DFT results

* Ca2Rh3As (R-3m), ε_biax = +1% in the (0001) plane: DFT-r2SCAN lowest optical phonon at the zone centre (negative if imaginary) 89.41 cm⁻¹
* antiperovskite K3OI: DFT-r2SCAN lowest optical phonon at the zone centre (negative if imaginary) 72.77 cm⁻¹
* AuGa (P63/mmc): DFT-PBEsol lowest optical phonon at the zone centre (negative if imaginary) 53.14 cm⁻¹
* eta-AuSn4 (Ccce), ε_biax = +0.8% in the (010) plane: SevenNet-l3i5 (machine-learned potential) lowest optical phonon at the zone centre (negative if imaginary) 23.32 cm⁻¹
* V2PtS2Se4 (P3m1): rVV10 lowest optical phonon at the zone centre (negative if imaginary) 26.23 cm⁻¹
* Ca2Co3Au (R-3m), ε_biax = -1% in the (10-10) plane: CHGNet 0.3.0 (machine-learned potential) lowest optical phonon at the zone centre (negative if imaginary) -76.87 cm⁻¹
* ordered Ta5Mo0.5W0.5 (C2/m): DFT-r2SCAN lowest optical phonon at the zone centre (negative if imaginary) 67.57 cm⁻¹
* TaVMoRu (P4mm), biaxially strained by +1.5% in the (100) plane, cell otherwise fixed: DFT-PBEsol lowest optical phonon at the zone centre (negative if imaginary) 116.2 cm⁻¹
* ScCu5 (F-43m): DFT (LDA) lowest optical phonon at the zone centre (negative if imaginary) 96.43 cm⁻¹
* InGa3P3As (Amm2), +1% uniaxial strain along [001]: GFN1-xTB (tight binding) lowest optical phonon at the zone centre (negative if imaginary) 49.19 cm⁻¹
* HfMo4Se10 (P-3m1): r2SCAN+rVV10 lowest optical phonon at the zone centre (negative if imaginary) 15.65 cm⁻¹
* ordered PbS0.8Se0.2 (I4/mmm): DFT-PBEsol lowest optical phonon at the zone centre (negative if imaginary) 25.86 cm⁻¹
* InGa2Al3N6 (P3m1): DFT-PBEsol lowest optical phonon at the zone centre (negative if imaginary) 67.47 cm⁻¹, mean lattice thermal conductivity at 300 K 92.71 W/(m K), lattice thermal conductivity across the c axis at 300 K 119.1 W/(m K), mean lattice thermal conductivity at 300 K with a single isotope of each element 96.23 W/(m K)
* MgCd3STe3 (Pm): DFT-PBEsol lowest optical phonon at the zone centre (negative if imaginary) 26.42 cm⁻¹
* TiSnS4 (I-4): DFT-r2SCAN lowest optical phonon at the zone centre (negative if imaginary) 80.80 cm⁻¹, mean lattice thermal conductivity at 300 K 1.917 W/(m K), lattice thermal conductivity along the c axis at 300 K 2.579 W/(m K), mean lattice thermal conductivity at 300 K with a single isotope of each element 1.930 W/(m K)
* stannite Cu2CdGeSe4 (I-42m): PET-OMAD-S (machine-learned potential) lowest optical phonon at the zone centre (negative if imaginary) 46.86 cm⁻¹